First-principles data

Li2P3 [C2/m] by r²SCAN => volume 17 Å3/atom
CuAl [Cm] by r²SCAN => number of electrons in occupied 3d states per Cu atom 9.7, occupied Cu 3d band centre relative to EF -4.01 eV, number of electrons in occupied 3p states per Al atom 2.5, occupied Al 3p band centre relative to EF -4.73 eV
SmGaSb2 [C2221] by r2SCAN+rVV10 => average Bader volume of Sm 19.7 Å³, average Bader volume of Ga 19.3 Å³, average Bader volume of Sb 32.1 Å³
tetragonal TlInTe2 [I4/mcm] by r2SCAN+rVV10 => effective hole mass parallel to the ab plane 0.31 m₀, m*h,∥c 1.4 m₀
C7H8IN [P212121] by r2SCAN+rVV10 => theoretical SOC-corrected minimum direct gap 3.42 eV
Sc2PtZn [P4/mmm] by r²SCAN => G-modulus 51.3 GPa, Young's modulus of elasticity 134 GPa, Poisson's ratio 0.31, mass per unit volume 8.13 g/cm3, bulk modulus B 116 GPa, universal anisotropy factor AU 0.80
Gd3BiRu4O14 [R-3m] by r²SCAN => average Bader volume of Gd 14.0 Å³, average Bader volume of Bi 16.3 Å³, average Bader volume of Ru 11.1 Å³, average Bader volume of O 11.9 Å³
Rb3Ac2InO6 [C2/m] by r2SCAN shifted to the HSE06 gap => refractive index along c* at a wavelength of 589 nm 1.85, refractive index na at 589 nm 1.93, nb(589 nm) 1.93
Y2Ni3CuGa4 [P-4m2] by r²SCAN => heat of formation -0.6 eV atom⁻¹
CsAg2AsO4 [I-42m] by r²SCAN => effective mass of electrons 0.33 m₀
BaSrPdF6 [Aea2] by r²SCAN => bulk modulus K 66 GPa
BaPt2ZnIn [I-4m2] by r²SCAN => wavelength of the dip in reflectivity 550 nm, R at the reflectance dip 43 %
double perovskite Ba2TmRuO6 by r²SCAN => G-modulus 91.8 GPa, Young's modulus of elasticity 230 GPa, Poisson's ratio 0.25, mass per unit volume 7.47 g/cm3, bulk modulus B 155 GPa, universal anisotropy factor AU 0.22
Pd4Pt4Al [I4/mmm] by r²SCAN => nearest-neighbour spacing d(Pt–Pt) 2.70 Å, NN Pd–Al separation 2.72 Å
KNaBi2Ti4O12 [Amm2] by r²SCAN => effective mass of electrons 1.20 m₀
C2H12Cl2N8O10Sr [P-1] by r2SCAN+rVV10 => average Sr Bader charge 1.68 e, average C Bader charge 2.01 e, average O Bader charge -1.11 e, average N Bader charge -0.82 e, average H Bader charge 0.44 e, average Cl Bader charge 3.33 e
ordered Zr0.5Ti1.5Sb [Pmc21] by r²SCAN => maximum integrated spin magnetization within an atomic sphere 0.82 μB, average spin splitting in the highest 1 eV of occupied states 0.026 eV, average spin splitting in the lowest 1 eV of unoccupied states 0.024 eV
La2PtAl3 [R-3m] by r²SCAN => heat of formation -0.8 eV atom⁻¹
LaAgBi2 [P4/nmm] by r2SCAN+rVV10 => heat of formation -0.7 eV atom⁻¹
BaHf2F10 [C2/c] by r²SCAN => stiffness matrix element C11 56.1 GPa, stiffness matrix element C12 27.7 GPa, stiffness matrix element C13 44.5 GPa, stiffness matrix element C22 59.4 GPa, stiffness matrix element C23 29.1 GPa, stiffness matrix element C33 63.3 GPa
BaY2ZnS5 [I4/mcm] by r²SCAN => distance to the convex hull 83 meV atom⁻¹, cohesive energy Ec 5.02 eV atom⁻¹, mass per unit volume 4.48 g/cm3
Pd6AuSb [P-6m2] by r²SCAN => average Pd Bader charge -0.09 e, average Au Bader charge -0.17 e, average Sb Bader charge 0.68 e
Ca2CuAl7 [P-4m2] by r²SCAN => nearest-neighbour spacing d(Al–Al) 2.56 Å, NN Cu–Al separation 2.56 Å, NN Ca–Al separation 3.23 Å
MnFeZn6 [P4/mmm] by r²SCAN => logarithmic derivative of the magnetic moment with respect to volume 0.72, bulk modulus B 107 GPa